First-principles data

Task: estimate the DFT-HSE06 result for the Hg2CdS3(13-3) surface [Cc] (Hg2CdS3 termination above Hg2CdS3, from the bulk band edges).
Answer: conduction band minimum below the vacuum level 5.36 eV

Q: What does DFT-r2SCAN give for the ScNbCo2Bi2(001) surface [Pmn2_1] (half a plane of Co termination above ScBi)?
A: The workfunction is 3.59 eV.

Task: estimate the r2SCAN+rVV10 result for YAuTe2 [R3m].
Answer: energy above the ground-state hull 76 meV atom⁻¹, E_coh 4.29 eV per atom, ρ 7.24 g/cc and formation energy per atom including spin-orbit coupling -0.997 eV per atom

Q: What does DFT-r2SCAN give for the Y4Zr3O12(112) surface [P-1] (O termination above O and 4 O, from the bulk band edges)?
A: The IP is 6.61 eV.

Task: estimate the r2SCAN+rVV10 result for the CsTmSiS4(001) surface [P2_12_12_1] (Cs termination above S, from the bulk band edges) (remark: 4f levels left out).
Answer: IP 3.86 eV

Task: estimate the DD-RSH-CAM result for an O-site vacancy (VO) in Ba3As2P4O16 [C2/c] (Wyck. 8f, x/a = 0.18, y/b = 0.16, z/c = 0.46) (remark: further charges may be stable).
Answer: ε(2+/+) − Ev 4.21 eV, Ec − ε(2+/+) 4.18 eV, ε(+/0) − Ev 4.64 eV and Ec − ε(+/0) 3.75 eV

Task: estimate the r2SCAN with HSE06 band edges result for substitutional Co on the As site (CoAs) in KCu4AsS4 [P2_1] (remark: further charges may be stable).
Answer: no-phonon line energy for hole trapping by the defect in charge state -1 1.15 eV, relaxation energy for hole capture in charge state -1 0.16 eV, average phonon energy for hole capture in charge state -1 28 meV, S (Huang–Rhys, lower bound) for h⁺ capture at q = -1 5.8, classical hole capture barrier from the configuration coordinate diagram (initial charge -1) 1.51 eV and PL band maximum ħω_max for radiative capture of a VBM hole in charge state -1 0.99 eV

Q: What does r2SCAN with HSE06 band edges give for a S-on-O antisite defect (SO) in hexagonal diyttrium dioxide sulfide?
A: The number of unpaired electrons per defect of charge +1 is 1, the number of unpaired electrons per defect of charge 0 is 0.00 and the number of unpaired electrons per defect of charge -1 is 1.

Q: What does DFT-HSE06 give for the (010) surface of Magnéli phase Ti6O11 [P-1] (ending in O over TiO, from the bulk band edges)?
A: The conduction band minimum below the vacuum level is 3.34 eV.

Task: estimate the r2SCAN+rVV10 result for the Rb2CuBr3(013) surface [Pnma] (2 Br termination above RbBr).
Answer: azimuthally averaged tensile surface stress 0.1 N/m

Task: estimate the DFT-HSE06 result for substitutional C on the P site (CP) in SrCa4P8 [C2/m] (atomic position 4i: 0.45, 0, 0.34).
Answer: ε(3+/+) − Ev 0.28 eV, Ec − ε(3+/+) 1.59 eV, ε(+/0) − Ev 0.41 eV, Ec − ε(+/0) 1.46 eV, ε(0/-) − Ev 0.70 eV and Ec − ε(0/-) 1.17 eV

Task: estimate the r2SCAN+rVV10 with HSE06 band edges result for interstitial H in HfS3 [Cmcm] (in the growth that favours it most) (remark: further charges may be stable).
Answer: energy of defect formation with the Fermi level at the gap centre 1.51 eV